Relaxed structures from a DFT study of B at the Σ11 (332)[1-10] symmetric tilt grain boundary in bcc W

They can include metastable forms and reference structures, such as a clean host or a free molecule. Learned potentials proposed many of the starting structures, and made any amorphous part.

A periodic cell (BW152), relaxed in r2SCAN with the first 24 atoms held:
153
Lattice="8.9633 5.2552 0 -8.9633 5.2552 0 0 0 26.1958" pbc="T T T"
W 0.105 1.086 0.638
W -4.376 6.341 0.638
W 0.105 6.341 0.638
W 4.587 6.341 0.638
W -6.621 4.921 0.999
W -2.139 4.921 0.999
W 2.342 4.921 0.999
W 6.824 4.921 0.999
W -4.327 3.473 1.905
W 0.154 3.473 1.905
W 4.636 3.473 1.905
W 0.154 8.728 1.905
W -0.154 0.846 24.291
W -4.636 6.1 24.291
W -0.154 6.101 24.291
W 4.327 6.101 24.291
W -2.342 2.294 25.197
W 2.139 2.294 25.197
W -2.342 7.549 25.197
W 2.139 7.549 25.197
W -4.587 3.714 25.558
W -0.105 3.714 25.558
W 4.376 3.714 25.558
W -0.105 8.969 25.558
W -2.099 2.033 2.463
W 2.384 2.034 2.466
W -2.098 7.289 2.463
W 2.384 7.289 2.464
W 0.131 0.597 3.187
W -4.35 5.852 3.187
W 0.131 5.853 3.187
W 4.613 5.853 3.188
W -6.581 4.418 3.815
W -2.1 4.419 3.814
W 2.382 4.42 3.813
W 6.864 4.42 3.815
W -4.345 2.993 4.533
W 0.134 2.992 4.529
W 4.619 2.993 4.53
W 0.136 8.248 4.532
W -2.109 1.556 5.18
W 2.373 1.556 5.175
W -2.108 6.812 5.179
W 2.373 6.813 5.18
W 0.134 0.123 5.857
W -4.348 5.378 5.857
W 0.134 5.379 5.855
W 4.615 5.379 5.856
W -6.591 3.944 6.534
W -2.111 3.946 6.534
W 2.372 3.946 6.526
W -2.111 9.201 6.534
W 0.126 2.514 7.206
W -4.351 7.769 7.208
W 0.128 7.768 7.213
W 4.609 7.768 7.215
W -6.595 6.332 7.884
W -2.116 6.335 7.885
W 2.367 6.338 7.889
W 6.842 6.334 7.885
W -4.359 4.898 8.54
W 0.119 4.902 8.534
W 4.609 4.902 8.541
W 0.12 10.148 8.535
W 2.365 3.479 9.223
W -2.128 3.47 9.254
W -2.12 8.728 9.255
W 2.365 8.72 9.255
W 0.103 2.034 9.854
W -4.354 7.294 9.873
W 0.114 7.288 9.886
W 4.596 7.296 9.898
W -6.616 5.847 10.576
W -2.134 5.861 10.605
W 2.358 5.862 10.615
W 6.84 5.864 10.608
W -4.369 4.432 11.183
W 0.09 4.419 11.163
W 4.613 4.435 11.19
W 0.122 9.651 11.169
W 2.33 3 11.857
W -2.167 2.987 12.082
W -2.161 8.222 12.068
W 2.311 8.228 12.096
W 0.036 1.494 12.421
W -4.407 6.826 12.45
W 0.075 6.785 12.446
W 4.562 6.819 12.464
W -0.027 4.139 13.744
W -4.577 4.174 13.734
W -0.099 9.418 13.736
B 1.487 2.459 13.769
W 4.359 4.155 13.751
W -2.324 5.567 14.086
W 2.175 5.641 14.149
W 6.6 5.556 14.097
W -6.828 5.583 14.203
W -4.614 7.024 15.03
W -0.13 7.023 15
W 4.347 7.035 15.017
W -0.193 1.728 15.058
W -2.367 3.222 15.566
W -2.375 8.465 15.568
W 2.113 8.466 15.588
W 2.112 3.213 15.698
W -4.604 4.647 16.308
W -0.133 4.652 16.309
W 4.359 4.655 16.313
W -0.137 9.886 16.313
W -2.375 6.087 16.927
W 6.581 6.081 16.94
W -6.862 6.067 16.971
W 2.107 6.087 16.952
W -0.137 7.509 17.646
W -0.142 2.258 17.674
W -4.611 7.512 17.666
W 4.351 7.517 17.651
W -2.376 3.696 18.302
W 2.105 3.698 18.337
W -2.377 8.948 18.306
W 2.105 8.944 18.309
W -4.618 5.126 18.984
W -0.14 5.131 18.987
W 4.348 5.129 18.987
W -0.141 10.38 18.986
W 2.102 1.306 19.672
W -2.38 6.562 19.658
W 2.102 6.564 19.662
W 6.58 6.563 19.662
W -4.623 2.742 20.337
W -0.144 2.741 20.341
W 4.341 2.741 20.34
W -0.143 7.995 20.338
W -6.862 4.174 21.018
W -2.381 4.175 21.016
W 2.102 4.177 21.024
W 6.583 4.175 21.016
W -0.142 0.359 21.665
W -4.622 5.613 21.665
W -0.143 5.615 21.664
W 4.34 5.614 21.665
W -2.386 1.786 22.381
W 2.097 1.786 22.383
W -2.385 7.041 22.38
W 2.096 7.043 22.383
W -4.617 3.221 23.009
W -0.137 3.221 23.011
W 4.348 3.221 23.011
W -0.137 8.476 23.008
W -6.868 4.659 23.734
W -2.386 4.659 23.733
W 2.095 4.658 23.736
W 6.578 4.658 23.733

A periodic cell (BW152), relaxed in r2SCAN with the first 24 atoms held:
153
Lattice="8.9633 5.2552 0 -8.9633 5.2552 0 0 0 26.1958" pbc="T T T"
W 0.105 1.086 0.638
W -4.376 6.341 0.638
W 0.105 6.341 0.638
W 4.587 6.341 0.638
W -6.621 4.921 0.999
W -2.139 4.921 0.999
W 2.342 4.921 0.999
W 6.824 4.921 0.999
W -4.327 3.473 1.905
W 0.154 3.473 1.905
W 4.636 3.473 1.905
W 0.154 8.728 1.905
W -0.154 0.846 24.291
W -4.636 6.1 24.291
W -0.154 6.101 24.291
W 4.327 6.101 24.291
W -2.342 2.294 25.197
W 2.139 2.294 25.197
W -2.342 7.549 25.197
W 2.139 7.549 25.197
W -4.587 3.714 25.558
W -0.105 3.714 25.558
W 4.376 3.714 25.558
W -0.105 8.969 25.558
W -2.099 2.027 2.463
W 2.382 2.026 2.46
W -2.099 7.281 2.462
W 2.382 7.282 2.461
W 0.129 0.589 3.185
W -4.35 5.844 3.186
W 0.13 5.844 3.188
W 4.612 5.844 3.188
W -6.582 4.406 3.812
W -2.101 4.406 3.815
W 2.381 4.408 3.812
W 6.862 4.406 3.814
W -4.347 2.977 4.53
W 0.134 2.977 4.53
W 4.616 2.977 4.53
W 0.133 8.231 4.529
W -2.111 1.538 5.179
W 2.372 1.54 5.171
W -2.111 6.793 5.179
W 2.372 6.792 5.176
W 0.13 0.101 5.853
W -4.349 5.355 5.857
W 0.131 5.355 5.856
W 4.614 5.357 5.858
W -6.593 3.919 6.521
W -2.113 3.92 6.536
W 2.37 3.921 6.531
W -2.117 9.176 6.533
W 0.122 2.487 7.205
W -4.353 7.741 7.208
W 0.122 7.735 7.206
W 4.609 7.739 7.213
W -6.598 6.306 7.863
W -2.126 6.303 7.889
W 2.364 6.297 7.884
W 6.842 6.306 7.893
W -4.357 4.865 8.53
W 0.115 4.861 8.54
W 4.604 4.869 8.546
W 0.112 10.12 8.513
W 2.362 3.436 9.24
W 2.357 8.67 9.222
W -2.126 3.44 9.269
W -2.133 8.69 9.254
W 0.105 1.999 9.875
W 0.095 7.229 9.868
W -4.369 7.262 9.889
W 4.598 7.254 9.892
W -6.616 5.814 10.502
W -2.143 5.82 10.626
W 2.354 5.809 10.605
W 6.843 5.831 10.625
W 0.075 9.578 11.113
W -4.366 4.38 11.175
W 0.12 4.36 11.174
W 4.604 4.388 11.182
W 2.331 2.991 12.046
W 2.302 8.129 11.979
W -2.147 2.926 12.111
W -2.185 8.181 12.114
W 0.157 1.477 12.438
W 0.054 6.754 12.444
B -7.2 5.021 12.485
W -4.447 6.778 12.458
W 4.566 6.789 12.468
W -4.652 4.222 13.747
W -0.098 4.189 13.734
W 4.388 4.197 13.741
W -0.039 9.436 13.736
W -2.353 5.601 14.123
W 2.148 5.63 14.116
W 6.648 5.608 14.101
W -6.812 5.697 14.458
W -0.148 1.829 15.003
W -4.588 7.093 15.03
W -0.123 7.075 15.001
W 4.335 7.082 15.015
W -2.386 3.257 15.568
W 2.113 3.271 15.596
W -2.346 8.514 15.574
W 2.11 8.494 15.662
W -4.589 4.687 16.339
W -0.128 4.687 16.299
W 4.364 4.692 16.303
W -0.135 9.945 16.332
W -2.366 6.12 16.936
W 2.106 6.113 16.948
W 6.589 6.12 16.931
W -6.854 6.139 17.024
W -0.142 2.298 17.659
W -0.137 7.539 17.656
W 4.354 7.54 17.66
W -4.603 7.552 17.666
W -2.371 3.723 18.31
W 2.108 3.732 18.315
W -2.374 8.98 18.31
W 2.107 8.974 18.327
W -4.612 5.156 18.994
W -0.138 5.157 18.982
W 4.348 5.156 18.982
W -0.142 10.41 18.99
W 2.102 1.335 19.683
W -2.377 6.587 19.663
W 2.102 6.585 19.667
W 6.584 6.587 19.661
W -4.622 2.762 20.341
W -0.143 2.764 20.342
W 4.343 2.764 20.345
W -0.141 8.017 20.34
W -6.861 4.193 21.027
W -2.378 4.194 21.018
W 2.103 4.195 21.019
W 6.584 4.194 21.017
W -0.143 0.374 21.67
W -4.62 5.628 21.671
W -0.141 5.629 21.665
W 4.342 5.629 21.665
W -2.385 1.799 22.382
W 2.097 1.8 22.387
W -2.384 7.054 22.383
W 2.097 7.052 22.383
W -4.615 3.229 23.012
W -0.136 3.23 23.01
W 4.347 3.23 23.011
W -0.137 8.485 23.011
W -6.867 4.664 23.734
W -2.385 4.665 23.734
W 2.096 4.666 23.734
W 6.578 4.665 23.734

A periodic cell (BW152), relaxed in r2SCAN with the first 24 atoms held:
153
Lattice="8.9633 5.2552 0 -8.9633 5.2552 0 0 0 26.1958" pbc="T T T"
W 0.105 1.086 0.638
W -4.376 6.341 0.638
W 0.105 6.341 0.638
W 4.587 6.341 0.638
W -6.621 4.921 0.999
W -2.139 4.921 0.999
W 2.342 4.921 0.999
W 6.824 4.921 0.999
W -4.327 3.473 1.905
W 0.154 3.473 1.905
W 4.636 3.473 1.905
W 0.154 8.728 1.905
W -0.154 0.846 24.291
W -4.636 6.1 24.291
W -0.154 6.101 24.291
W 4.327 6.101 24.291
W -2.342 2.294 25.197
W 2.139 2.294 25.197
W -2.342 7.549 25.197
W 2.139 7.549 25.197
W -4.587 3.714 25.558
W -0.105 3.714 25.558
W 4.376 3.714 25.558
W -0.105 8.969 25.558
W -2.1 2.022 2.461
W 2.383 2.023 2.465
W -2.098 7.278 2.461
W 2.382 7.279 2.462
W 0.13 0.585 3.189
W -4.349 5.84 3.188
W 0.131 5.839 3.19
W 4.613 5.842 3.19
W -6.582 4.4 3.817
W -2.1 4.4 3.816
W 2.382 4.402 3.814
W 6.865 4.402 3.815
W -4.346 2.968 4.533
W 0.134 2.97 4.533
W 4.618 2.973 4.526
W 0.137 8.225 4.533
W -2.108 1.529 5.184
W 2.371 1.53 5.175
W -2.104 6.785 5.18
W 2.372 6.785 5.182
W 0.134 0.093 5.861
W -4.345 5.344 5.855
W 0.135 5.347 5.86
W 4.615 5.349 5.858
W -6.594 3.908 6.54
W -2.112 3.908 6.536
W 2.368 3.914 6.525
W -2.106 9.167 6.535
W 0.124 2.475 7.21
W -4.345 7.73 7.182
W 0.13 7.73 7.217
W 4.605 7.721 7.215
W -6.594 6.284 7.884
W -2.099 6.285 7.883
W 2.362 6.29 7.899
W 6.842 6.292 7.9
W -4.358 4.831 8.529
W 4.608 4.85 8.537
W 0.119 10.111 8.546
W 0.112 4.855 8.551
W 2.365 3.418 9.219
W -2.136 3.415 9.26
W -2.101 8.683 9.257
W 2.356 8.668 9.26
W -4.259 7.192 9.783
W 0.087 1.99 9.88
W 0.113 7.24 9.899
W 4.58 7.229 9.9
W -6.629 5.84 10.594
W 2.334 5.794 10.632
W 6.809 5.797 10.636
W -2.123 5.792 10.65
B 3.097 2.614 11.117
W 0.096 4.345 11.162
W 4.58 4.317 11.161
W -4.383 4.352 11.157
W 0.113 9.595 11.169
W -2.202 2.92 12.123
W 2.305 8.207 12.117
W -2.175 8.153 12.151
W -0.016 1.476 12.44
W -4.473 6.75 12.424
W 0.075 6.752 12.471
W 4.504 6.759 12.461
W 2.142 2.899 13.007
W -4.578 4.232 13.728
W -0.126 4.243 13.732
W -0.113 9.476 13.733
W 4.383 4.241 13.757
W -6.816 5.625 14.204
W 6.619 5.65 14.166
W -2.354 5.674 14.161
W 2.131 5.713 14.164
W -0.136 1.851 14.995
W -4.597 7.099 15.011
W -0.154 7.109 15.004
W 4.356 7.108 15.002
W -2.368 3.279 15.585
W -2.377 8.535 15.601
W 2.108 8.525 15.592
W 2.11 3.271 15.659
W -4.609 4.702 16.309
W -0.133 4.714 16.316
W 4.353 4.715 16.318
W -0.126 9.965 16.307
W 6.591 6.139 16.947
W -6.855 6.129 16.952
W -2.377 6.136 16.953
W 2.104 6.141 16.951
W 4.35 7.562 17.649
W -0.136 2.306 17.656
W -4.617 7.561 17.66
W -0.139 7.563 17.651
W -2.376 3.74 18.308
W 2.105 3.74 18.326
W -2.377 8.997 18.309
W 2.105 8.991 18.311
W -4.622 5.168 18.986
W -0.139 5.17 18.99
W 4.345 5.171 18.992
W -0.135 10.424 18.984
W 2.101 1.342 19.668
W -2.381 6.599 19.663
W 2.1 6.601 19.661
W 6.582 6.6 19.662
W -4.623 2.774 20.338
W -0.145 2.771 20.339
W 4.343 2.772 20.34
W -0.144 8.028 20.339
W -6.863 4.202 21.019
W -2.38 4.202 21.017
W 2.101 4.202 21.022
W 6.584 4.203 21.018
W -0.142 0.381 21.664
W -4.623 5.635 21.664
W -0.142 5.636 21.664
W 4.339 5.637 21.664
W -2.385 1.804 22.381
W 2.097 1.805 22.381
W -2.385 7.059 22.383
W 2.096 7.061 22.382
W -4.617 3.234 23.009
W -0.137 3.233 23.011
W 4.346 3.233 23.011
W -0.137 8.488 23.01
W -6.868 4.669 23.732
W -2.386 4.668 23.731
W 2.096 4.668 23.733
W 6.577 4.669 23.73

A periodic cell (BW152), relaxed in r2SCAN with the first 24 atoms held:
153
Lattice="8.9633 5.2552 0 -8.9633 5.2552 0 0 0 26.1958" pbc="T T T"
W 0.105 1.086 0.638
W -4.376 6.341 0.638
W 0.105 6.341 0.638
W 4.587 6.341 0.638
W -6.621 4.921 0.999
W -2.139 4.921 0.999
W 2.342 4.921 0.999
W 6.824 4.921 0.999
W -4.327 3.473 1.905
W 0.154 3.473 1.905
W 4.636 3.473 1.905
W 0.154 8.728 1.905
W -0.154 0.846 24.291
W -4.636 6.1 24.291
W -0.154 6.101 24.291
W 4.327 6.101 24.291
W -2.342 2.294 25.197
W 2.139 2.294 25.197
W -2.342 7.549 25.197
W 2.139 7.549 25.197
W -4.587 3.714 25.558
W -0.105 3.714 25.558
W 4.376 3.714 25.558
W -0.105 8.969 25.558
W -2.104 2.022 2.459
W 2.379 2.022 2.464
W -2.103 7.277 2.462
W 2.379 7.277 2.462
W 0.122 0.584 3.187
W -4.358 5.839 3.189
W 0.121 5.84 3.189
W 4.604 5.839 3.189
W -6.591 4.398 3.816
W -2.11 4.401 3.815
W 2.373 4.4 3.813
W 6.854 4.399 3.816
W -4.36 2.969 4.533
W 0.122 2.97 4.525
W 4.605 2.968 4.531
W 0.123 8.221 4.532
W -2.129 1.528 5.177
W 2.36 1.528 5.175
W -2.124 6.783 5.183
W 2.359 6.783 5.182
W 0.114 0.085 5.852
W -4.367 5.346 5.861
W 0.119 5.347 5.856
W 4.595 5.344 5.859
W -6.611 3.906 6.54
W -2.139 3.911 6.533
W 2.354 3.91 6.525
W -2.13 9.159 6.534
W 0.096 2.472 7.172
W -4.373 7.728 7.208
W 0.109 7.717 7.214
W 4.583 7.727 7.217
W -6.626 6.283 7.883
W -2.136 6.289 7.896
W 2.346 6.288 7.9
W 6.797 6.279 7.876
W 0.088 4.847 8.532
W 4.585 4.85 8.548
W -4.389 4.854 8.549
W 0.095 10.079 8.526
W 2.333 3.412 9.22
W -2.175 3.43 9.252
W -2.134 8.665 9.26
W 2.339 8.667 9.263
W -0.038 1.928 9.756
W -4.361 7.238 9.874
W 0.099 7.221 9.897
W 4.566 7.241 9.901
W -2.146 5.801 10.642
W 2.34 5.792 10.626
W 6.785 5.786 10.643
W -6.632 5.861 10.619
B 1.53 2.603 11.098
W 0.102 4.309 11.143
W 0.102 9.586 11.148
W 4.579 4.332 11.168
W -4.388 4.356 11.18
W -2.205 2.916 12.15
W -2.176 8.155 12.119
W 2.304 8.205 12.108
W 0.038 1.482 12.39
W 0.085 6.749 12.467
W -4.448 6.762 12.46
W 4.507 6.757 12.462
W 2.251 2.905 13.05
W -4.553 4.231 13.743
W -0.081 4.251 13.734
W -0.082 9.493 13.72
W 4.431 4.24 13.753
W -6.79 5.633 14.22
W -2.317 5.662 14.161
W 2.177 5.724 14.169
W 6.667 5.673 14.16
W -0.095 1.859 14.981
W -4.553 7.099 15.033
W -0.115 7.115 15.002
W 4.396 7.111 15.003
W -2.328 3.281 15.588
W -2.338 8.541 15.599
W 2.139 8.529 15.595
W 2.152 3.279 15.675
W -4.576 4.704 16.316
W -0.099 4.72 16.314
W 4.39 4.72 16.327
W -0.094 9.968 16.302
W 6.625 6.144 16.947
W -6.827 6.131 16.959
W -2.342 6.139 16.957
W 2.136 6.146 16.954
W -0.108 2.308 17.653
W -4.586 7.562 17.668
W -0.111 7.567 17.651
W 4.378 7.565 17.652
W -2.348 3.743 18.31
W 2.127 3.743 18.332
W -2.349 9 18.311
W 2.13 8.994 18.314
W -4.598 5.169 18.99
W -0.116 5.173 18.991
W 4.369 5.174 18.994
W -0.113 10.428 18.984
W 2.121 1.344 19.671
W -2.359 6.601 19.666
W 2.121 6.604 19.663
W 6.603 6.602 19.662
W -4.605 2.774 20.34
W -0.128 2.773 20.34
W 4.36 2.775 20.343
W -0.126 8.031 20.34
W -6.847 4.203 21.021
W -2.365 4.204 21.019
W 2.117 4.204 21.024
W 6.6 4.205 21.019
W -0.13 0.383 21.665
W -4.61 5.637 21.666
W -0.129 5.638 21.665
W 4.351 5.638 21.665
W -2.377 1.806 22.383
W 2.106 1.806 22.383
W -2.376 7.061 22.384
W 2.105 7.062 22.384
W -4.609 3.234 23.01
W -0.128 3.234 23.012
W 4.356 3.234 23.013
W -0.128 8.489 23.011
W -6.864 4.669 23.733
W -2.382 4.669 23.731
W 2.099 4.669 23.735
W 6.581 4.67 23.731

A periodic cell (W152), relaxed in r2SCAN with the first 24 atoms held:
152
Lattice="8.9633 5.2552 0 -8.9633 5.2552 0 0 0 26.1958" pbc="T T T"
W 0.105 1.086 0.638
W -4.376 6.341 0.638
W 0.105 6.341 0.638
W 4.587 6.341 0.638
W -6.621 4.921 0.999
W -2.139 4.921 0.999
W 2.342 4.921 0.999
W 6.824 4.921 0.999
W -4.327 3.473 1.905
W 0.154 3.473 1.905
W 4.636 3.473 1.905
W 0.154 8.728 1.905
W -0.154 0.846 24.291
W -4.636 6.1 24.291
W -0.154 6.101 24.291
W 4.327 6.101 24.291
W -2.342 2.294 25.197
W 2.139 2.294 25.197
W -2.342 7.549 25.197
W 2.139 7.549 25.197
W -4.587 3.714 25.558
W -0.105 3.714 25.558
W 4.376 3.714 25.558
W -0.105 8.969 25.558
W -2.1 2.024 2.466
W 2.382 2.023 2.465
W -2.099 7.279 2.468
W 2.382 7.279 2.469
W 0.129 0.587 3.195
W -4.353 5.842 3.195
W 0.128 5.841 3.195
W 4.61 5.841 3.195
W -6.584 4.403 3.824
W -2.102 4.403 3.822
W 2.38 4.402 3.825
W 6.861 4.403 3.823
W -4.35 2.973 4.54
W 0.133 2.972 4.539
W 4.613 2.973 4.537
W 0.133 8.228 4.54
W -2.112 1.534 5.192
W 2.369 1.534 5.195
W -2.111 6.789 5.192
W 2.369 6.787 5.191
W 0.129 0.096 5.869
W 0.13 5.35 5.871
W -4.351 5.35 5.868
W 4.612 5.351 5.871
W -2.117 3.914 6.546
W -2.114 9.169 6.545
W -6.597 3.917 6.551
W 2.366 3.914 6.551
W 0.122 2.479 7.226
W -4.359 7.734 7.223
W 0.125 7.731 7.225
W 4.601 7.731 7.224
W -6.604 6.295 7.906
W -2.121 6.295 7.905
W 2.359 6.295 7.912
W 6.841 6.296 7.909
W -4.368 4.857 8.552
W 0.115 4.856 8.557
W 4.596 4.856 8.553
W 0.116 10.113 8.554
W -2.134 3.424 9.267
W 2.359 3.431 9.295
W -2.121 8.677 9.268
W 2.354 8.678 9.274
W 0.116 1.991 9.894
W -4.375 7.243 9.879
W 0.11 7.237 9.899
W 4.58 7.242 9.902
W -2.14 5.809 10.637
W 6.816 5.806 10.632
W -6.624 5.821 10.659
W 2.345 5.779 10.655
W -4.376 4.348 11.168
W 4.598 4.347 11.167
W 0.097 4.35 11.169
W 0.111 9.583 11.165
W -2.186 2.93 12.11
W -2.193 8.165 12.113
W 2.305 8.174 12.119
W 0.002 1.458 12.414
W -4.472 6.749 12.416
W 0.058 6.747 12.46
W 4.53 6.758 12.46
W 2.199 2.872 12.733
W -4.58 4.212 13.725
W -0.091 4.214 13.72
W 4.363 4.207 13.723
W -0.106 9.455 13.725
W -2.34 5.638 14.141
W 6.621 5.629 14.139
W -6.816 5.626 14.162
W 2.144 5.696 14.159
W -0.113 1.838 14.959
W -4.601 7.087 14.977
W -0.138 7.089 14.996
W 4.355 7.089 14.995
W -2.357 3.266 15.563
W 2.123 3.26 15.6
W -2.376 8.523 15.575
W 2.112 8.522 15.58
W -4.602 4.695 16.294
W -0.121 4.697 16.296
W 4.358 4.698 16.299
W -0.12 9.954 16.29
W -6.849 6.125 16.93
W -2.372 6.127 16.929
W 2.111 6.128 16.937
W 6.599 6.13 16.921
W -0.128 2.296 17.633
W -4.612 7.551 17.638
W -0.133 7.554 17.638
W 4.354 7.553 17.637
W -2.369 3.731 18.292
W 2.109 3.73 18.298
W -2.372 8.988 18.293
W 2.11 8.985 18.298
W -4.616 5.161 18.972
W -0.135 5.161 18.974
W 4.35 5.162 18.974
W -0.132 10.417 18.969
W -2.377 6.592 19.65
W 2.104 6.593 19.649
W 6.587 6.593 19.648
W 2.105 1.337 19.651
W -4.62 2.767 20.328
W -0.14 2.766 20.324
W 4.344 2.767 20.326
W -0.14 8.023 20.329
W -6.859 4.198 21.009
W -2.377 4.197 21.006
W 2.104 4.197 21.009
W 6.587 4.198 21.007
W -0.139 0.377 21.656
W -4.621 5.632 21.656
W -0.139 5.632 21.656
W 4.342 5.632 21.656
W -2.383 1.801 22.373
W 2.098 1.802 22.374
W -2.384 7.056 22.374
W 2.098 7.057 22.376
W -4.615 3.231 23.004
W -0.135 3.231 23.005
W 4.348 3.23 23.006
W -0.135 8.486 23.005
W -6.867 4.667 23.727
W -2.385 4.667 23.725
W 2.096 4.666 23.727
W 6.578 4.667 23.725

A periodic cell (BW152), relaxed in r2SCAN with the first 24 atoms held:
153
Lattice="8.9633 5.2552 0 -8.9633 5.2552 0 0 0 26.1958" pbc="T T T"
W 0.105 1.086 0.638
W -4.376 6.341 0.638
W 0.105 6.341 0.638
W 4.587 6.341 0.638
W -6.621 4.921 0.999
W -2.139 4.921 0.999
W 2.342 4.921 0.999
W 6.824 4.921 0.999
W -4.327 3.473 1.905
W 0.154 3.473 1.905
W 4.636 3.473 1.905
W 0.154 8.728 1.905
W -0.154 0.846 24.291
W -4.636 6.1 24.291
W -0.154 6.101 24.291
W 4.327 6.101 24.291
W -2.342 2.294 25.197
W 2.139 2.294 25.197
W -2.342 7.549 25.197
W 2.139 7.549 25.197
W -4.587 3.714 25.558
W -0.105 3.714 25.558
W 4.376 3.714 25.558
W -0.105 8.969 25.558
W -2.1 2.017 2.464
W 2.38 2.018 2.462
W -2.101 7.276 2.461
W 2.38 7.272 2.46
W 0.126 0.579 3.19
W -4.356 5.837 3.184
W 0.128 5.834 3.192
W 4.606 5.833 3.191
W -6.589 4.393 3.816
W -2.102 4.394 3.812
W 2.375 4.392 3.819
W 6.859 4.392 3.819
W -4.354 2.958 4.526
W 0.132 2.958 4.536
W 4.608 2.961 4.534
W 0.13 8.217 4.535
W -2.118 1.518 5.18
W 2.362 1.519 5.178
W -2.114 6.777 5.178
W 2.362 6.773 5.19
W -4.352 5.334 5.833
W 0.123 0.081 5.864
W 0.123 5.338 5.862
W 4.602 5.326 5.859
W -6.601 3.892 6.539
W -2.104 3.889 6.526
W 2.353 3.899 6.545
W -2.129 9.155 6.544
W 0.113 2.456 7.223
W -4.375 7.706 7.212
W 0.111 7.715 7.215
W 4.595 7.688 7.197
W -6.609 6.269 7.891
W -2.121 6.287 7.89
W 2.344 6.274 7.9
W 6.828 6.271 7.892
W -4.272 4.789 8.439
W 0.086 10.098 8.548
W 0.104 4.843 8.551
W 4.568 4.826 8.554
W -2.185 8.651 9.245
W -2.113 3.388 9.256
W 2.319 3.415 9.266
W 2.33 8.687 9.271
B -5.865 5.42 9.797
W 0.109 1.95 9.9
W -4.462 7.174 9.907
W 0.079 7.209 9.877
W 4.572 7.21 9.854
W -2.177 5.799 10.627
W 6.772 5.814 10.631
W 2.302 5.84 10.698
W -4.376 4.297 11.101
W -0.041 9.531 11.13
W 0.065 4.306 11.169
W 4.554 4.326 11.167
W -6.743 5.51 11.751
W -2.233 2.925 12.149
W 2.254 3.073 12.133
W -2.233 8.181 12.106
W -0.028 6.721 12.416
W 4.467 6.758 12.41
W -0.008 1.528 12.46
W -4.482 6.803 12.489
W 2.194 8.138 12.811
W -4.592 4.262 13.712
W -0.098 4.259 13.737
W 4.394 4.263 13.733
W -0.049 9.53 13.706
W -2.342 5.668 14.17
W 2.156 5.664 14.192
W 6.635 5.664 14.163
W -6.806 5.751 14.354
W -0.124 1.882 15.009
W -4.579 7.139 15.025
W -0.099 7.141 14.965
W 4.379 7.13 14.976
W -2.365 3.304 15.581
W 2.127 3.309 15.611
W 2.14 8.54 15.626
W -2.331 8.563 15.572
W -4.587 4.726 16.323
W -0.113 4.731 16.305
W 4.376 4.727 16.309
W -0.113 9.983 16.318
W -2.35 6.16 16.938
W 2.127 6.154 16.948
W 6.606 6.157 16.939
W -6.837 6.16 16.993
W -0.115 7.579 17.644
W 4.363 7.577 17.648
W -0.126 2.33 17.658
W -4.591 7.586 17.664
W -2.362 3.757 18.309
W 2.119 3.758 18.316
W -2.358 9.012 18.308
W 2.12 9.007 18.323
W -4.599 5.182 18.992
W -0.123 5.186 18.983
W 4.359 5.186 18.984
W 8.835 5.183 18.989
W 2.112 1.36 19.672
W -2.366 6.613 19.66
W 2.114 6.612 19.665
W 6.595 6.613 19.661
W -4.612 2.784 20.336
W -0.133 2.786 20.341
W 4.351 2.785 20.341
W -0.134 8.039 20.335
W -6.853 4.212 21.022
W -2.37 4.212 21.018
W 2.111 4.214 21.022
W 6.592 4.212 21.016
W -0.135 0.389 21.667
W -4.615 5.644 21.666
W -0.135 5.645 21.663
W 4.349 5.645 21.663
W -2.38 1.811 22.381
W 2.103 1.812 22.386
W -2.379 7.066 22.381
W 2.102 7.067 22.381
W -4.611 3.237 23.011
W -0.131 3.239 23.011
W 4.352 3.239 23.011
W -0.132 8.493 23.011
W -6.866 4.67 23.733
W -2.384 4.673 23.73
W 2.098 4.673 23.73
W 6.58 4.673 23.732
